First-principles data

We ran r2SCAN meta-GGA on Y3SnC (space group #221) and found that its DOS at the Fermi level (SOC included) is 0.44 per eV per atom.
When GaTeS3 (space group #14) is calculated with r2SCAN+rVV10, the volume per atom is 25.1 Å^3/atom.
We ran HSE06 hybrid DFT on Zn(H2PO2)2 (space group Pmma) and found that its computed band-gap energy is 5.76 eV.
When RaB12H12 (space group #159) is calculated with r2SCAN with spin–orbit coupling, the energy separation of the spin-split valence bands is 0.00 meV and the SOC-induced conduction-band spin splitting is 0.00 meV.